Calculated properties

A neutral titanium vacancy (VTi) in titanium carbosilicide (P6_3/mmc) (the lowest of the inequivalent Ti sites, reconstructed, with one Si atom moved from its own site to a site of Ti, removed Ti referred to the pure element) was studied in PBEsol on rescaled r2SCAN geometries (remark: not checked against measurements), where its formation energy E_f equals 5.09 eV.